Simulation summary

When an In atom (neighbours O at 2.07, 2.13, 2.13, 2.14 and 2.20 Å; nearest metal In at 3.21 Å; 2.72 Å from the defect) at an O vacancy holding one H (charge 0; as H on metal; the missing O was bonded to 4 In; nearest metals In at 2.1 Å, In at 2.2 Å, In at 2.6 Å, In at 2.7 Å and Ga at 3.6 Å) in amorphous InGaZnO4 of low density (5.53 g/cm³) is calculated with HSE06 on r2SCAN geometries (remark: not checked against measurements; a learned potential made the glass; this method's Ga and In couplings were 30 to 70% too small in two measured radicals; the isotropic part lacks core polarization; this form is never the stable one in HSE06), the isotropic ¹¹⁵In hyperfine coupling is -16.1 MHz, the principal ¹¹⁵In hyperfine value (smallest in size) is -15.8 MHz, the principal ¹¹⁵In hyperfine value (middle in size) is -16.1 MHz and the principal ¹¹⁵In hyperfine value (largest in size) is -16.5 MHz.

We ran HSE06 on r2SCAN geometries on an In atom (neighbours O at 2.03, 2.10, 2.13, 2.23 and 2.31 Å; nearest metal Ga at 2.86 Å; 4.9 Å from the defect) at an O vacancy holding one H (charge 0; as H on metal; the missing O was bonded to 1 In and 2 Ga; nearest metals Ga at 1.9 Å, In at 2.1 Å, Ga at 2.6 Å, Zn at 2.7 Å and In at 3.3 Å) in non-crystalline In–Ga–Zn oxide with [In]:[Ga]:[Zn] = 1:2:1 (remark: not checked against measurements; a learned potential made the glass; this method's Ga and In couplings were 30 to 70% too small in two measured radicals; the isotropic part lacks core polarization; this form is never the stable one in HSE06) and found that its isotropic ¹¹⁵In hyperfine coupling is 66.9 MHz, its principal ¹¹⁵In hyperfine value (smallest in size) is 63.3 MHz, its principal ¹¹⁵In hyperfine value (middle in size) is 63.9 MHz and its principal ¹¹⁵In hyperfine value (largest in size) is 73.6 MHz.

We ran HSE06 on r2SCAN geometries on an In atom (neighbours O at 2.15, 2.15, 2.19, 2.23, 2.25 and 2.27 Å; nearest metal Zn at 3.03 Å; 4.32 Å from the defect) at an O vacancy (charge +1; the missing O was bonded to 1 In, 1 Ga and 1 Zn; nearest metals In at 1.5 Å, Zn at 2.1 Å, Zn at 2.8 Å, Ga at 3.2 Å and Ga at 3.4 Å) in non-crystalline In–Ga–Zn oxide with [In]:[Ga]:[Zn] = 4:2:3 (remark: not checked against measurements; a learned potential made the glass; this method's Ga and In couplings were 30 to 70% too small in two measured radicals; the isotropic part lacks core polarization; this form is never the stable one in HSE06) and found that its isotropic ¹¹⁵In hyperfine coupling is 59.6 MHz, its principal ¹¹⁵In hyperfine value (smallest in size) is 58.7 MHz, its principal ¹¹⁵In hyperfine value (middle in size) is 59.3 MHz and its principal ¹¹⁵In hyperfine value (largest in size) is 60.9 MHz.

We ran LAK on r2SCAN geometries on an In atom (neighbours O at 2.07, 2.10, 2.14 and 2.22 Å; nearest metal Zn at 3.23 Å; 2.11 Å from the defect) at an O vacancy (charge +1; the missing O was bonded to 2 In and 1 Ga; nearest metals Ga at 1.7 Å, In at 2.1 Å, In at 2.4 Å, Ga at 3.4 Å and Zn at 3.5 Å) in amorphous In-Ga-Zn oxide (In:Ga:Zn = 3:1:2) (remark: not checked against measurements; a learned potential made the glass; the isotropic part lacks core polarization; this form is never the stable one in HSE06) and found that its isotropic ¹¹⁵In hyperfine coupling is 762 MHz, its principal ¹¹⁵In hyperfine value (smallest in size) is 734 MHz, its principal ¹¹⁵In hyperfine value (middle in size) is 737 MHz and its principal ¹¹⁵In hyperfine value (largest in size) is 814 MHz.